{"formula": "BaNi₂P₂", "sg": "#139", "case": "biaxial ε∥ = +2.4%, (001) plane", "xc": "HSE12", "atomic volume [Å³/atom]": 19.1}
{"formula": "CaZnAsCl", "sg": "#166", "xc": "LDA", "computed direct band gap [eV]": 0.788}
{"formula": "Ti₂GaGe₃", "sg": "#38", "case": "biaxial ε∥ = +1.6%, (001) plane", "xc": "HSE06", "energy difference ΔE with respect to the unstrained lattice [meV/atom]": 7.281, "mean biaxial stress (tension positive) [GPa]": 4.497}
{"formula": "Ag₄Cu", "sg": "#71", "xc": "HSE06", "formation energy [eV per atom]": 0.05}
{"formula": "TiZrC", "sg": "#166", "xc": "HISS", "computed band gap Eg [eV]": 0.00}
{"formula": "K₂HgSnSe₄", "sg": "#121", "case": "biaxial ε∥ = -3%, (001) plane", "xc": "PBEsol", "remark": "without LO-TO splitting", "highest-frequency Γ mode without LO–TO splitting [1/cm]": 235}
{"formula": "BeGaAlSe4", "sg": "I-4", "xc": "BEEF-vdW", "formation energy [eV per atom]": -0.75}
{"formula": "TiIn3N4", "sg": "Pm", "xc": "r²SCAN", "atomic volume [Å³/atom]": 15.0}